* TaSi2 (P3112), Nb substituting for Si, 1 in 18: r2SCAN meta-GGA DOS near EF (about ±0.4 eV) 0.317 states/eV per atom
* NpSn3 (P4/mmm), Ca substituting for Np, 1 in 8: DFT (PBEsol) DOS near EF (about ±0.4 eV) 1.621 states/eV per atom, spin polarization near the Fermi level 11.10 %, total magnetization of the cell 4.18 Bohr magnetons, largest on-site spin moment 3.714 Bohr magnetons
* tetragonal Pd6ZnBi (P4/mmm), neutral V_Zn, 32-atom cell: vdW-DF3-opt2 DOS near EF (about ±0.4 eV) 0.744 states/eV per atom
* YSc6Se8 (I4/mmm), Cl substituting for Se (6-fold site), 1 in 16: MS1 (remark: doubtful: the cell isn't fully relaxed) DOS near EF (about ±0.4 eV) 0.403 states/eV per atom
* hexagonal Ti4AlCN2 (P63/mmc): AM05 DOS near EF (about ±0.4 eV) 0.422 states/eV per atom
* B2 VRu (Pm-3m), Bi substituting for Ru, 1 in 16: r²SCAN+rVV10 DOS near EF (about ±0.4 eV) 1.394 states/eV per atom
* SrRh6SbAs3 (P-6m2), neutral Sb-on-Rh antisite (11-fold site), 33-atom cell: HISS DOS near EF (about ±0.4 eV) 0.365 states/eV per atom
* tetragonal TiAl2 (I41/amd), Mn_Al (next to 8 Al and 4 Ti), 1 in 16: HSEsol DOS near EF (about ±0.4 eV) 0.343 states/eV per atom, spin polarization near the Fermi level -4.49 %, total magnetization of the cell 3.114 Bohr magnetons, largest on-site spin moment 3.784 Bohr magnetons